Computed values

| Formula | Symmetry | Method | Remark | Result |
|---|---|---|---|---|
| GdCu8Cd3GaGe3Te4Se12 | Pm | DFT-r2SCAN | - | volume 24.4 Å³ per atom |
| FeNi5O6 | C2/m, monoclinic | r2SCAN+U | the magnetic order is undecided | largest atomic moment 3.40 μB; magnetisation 0.00 T; lead of parallel spins over the best other order -100 meV per magnetic atom |
| Au11Be6AgO24 | P-1, triclinic | r2SCAN+rVV10 | - | volume 12.0 Å³ per atom |
| VGeSi | P3212 | DFT-r2SCAN | the magnetic order is undecided | net magnetic moment 0.10 μB per atom |
| HfRuTe4 | Pnma | r2SCAN+rVV10 | - | density 8.27 g/cm³; energy above competing phases 163 meV/atom; cohesive energy 4.41 eV/atom |
| AgTa3Se6 | Cmc21 | DFT-r2SCAN | - | shear modulus 22 GPa; Young's modulus 57 GPa |
| W12Al7TlO48 | P1, triclinic | DFT-r2SCAN | - | formation energy -2.49 eV per atom |
| CoW2TaB3 (1 3 0) surface | Cmcm, orthorhombic | DFT-r2SCAN | - | surface energy 3.29 J/m² |
| Rh2CaO4 | Pnma, orthorhombic | DFT-HSE06 | - | net magnetic moment 0.00 μB per atom |
| Mg2AlSbO6 | R3 | DFT-HSE06 | - | calculated band gap 5.49 eV |
| SnZnSbP | Cc, monoclinic | r2SCAN+rVV10 | - | shear modulus 34 GPa; Young's modulus 87 GPa |
| ZnYCsTe3 (0 1 0) surface | Cmcm, orthorhombic | r2SCAN+rVV10 | - | semilocal ionisation energy 2.85 eV; semilocal electron affinity 1.12 eV |